## tungsten(411) surface (Im-3m, no. 229), off-cut from (211), not reconstructed
LDA on rescaled PBEsol geometries results
remark: not checked against measurements
work function: 4.33 eV
observed: work function 4.4 eV ((411) face, annealed tip)